Calculated properties

With r²SCAN, we obtain for Sc3Ge2S (space group Immm) a C44 of 27.4 GPa, a C55 of 81.9 GPa and a C66 of 24.9 GPa.
Calculations on AgInSe2 (space group P3m1) with r2SCAN+rVV10 yield a volume-normalized absorption cross section of a small nanosphere in water (400–700 nm) of 5.6 μm²/μm³ and a volume-normalized absorption cross section of a small nanosphere in water (700–1350 nm) of 2.0 μm²/μm³.